DFT results

clean rutile GeO$_{2}$ (110) surface, ordered monolayer of the sulfonic acid C6H6O3S (R-SO3H → RSO3* + H*, R = phenyl, H* on a surface anion), Γ = 4.2 molecules nm⁻², 3/cell by BEEF-vdW on rev-vdW-DF2 geometries (remark: this kind of calculation missed its lab check; sensitive to the slab's thickness; such changes were mostly too negative; not every molecule is bonded to the surface; protons moved, so the layer isn't quite the equation's product) => ΔWF upon coating (vacuum-level offset, band bending not included) -2.54 eV
bare tetragonal SrTiO3(001), SrO-ended, ordered monolayer of the phosphonic acid C12H27O3P (R-PO(OH)2 → RPO3H* + H*, R = dodecyl, H* on a surface anion), Γ = 4.95 molecules nm⁻², 3/cell by BEEF-vdW on rev-vdW-DF2 geometries (remark: this kind of calculation missed its lab check; such changes were mostly too negative) => ΔWF upon coating (vacuum-level offset, band bending not included) 1.87 eV
bare wurtzite ZnO(10$\bar{1}$0), ordered monolayer of the phosphonic acid C11H25O3P (R-PO(OH)2 → RPO3H* + H*, R = undecyl, H* on a surface anion), Γ = 2.98 molecules nm⁻², 1/cell by rev-vdW-DF2 (remark: this kind of calculation missed its lab check; such changes were mostly too negative) => ΔWF upon coating (vacuum-level offset, band bending not included) -0.59 eV
pristine RuAl(110), ordered monolayer of the carboxylic acid C5H10O2 (R-COOH → RCOO* + ½ H2, R = butyl), Γ = 5.32 molecules nm⁻², 2/cell by optB88-vdW on rev-vdW-DF2 geometries (remark: this kind of calculation missed its lab check; r2SCAN+rVV10's magnetism here may be an artefact; such changes were mostly too negative; noisy by about 0.05 eV) => coating-induced work function change -1.54 eV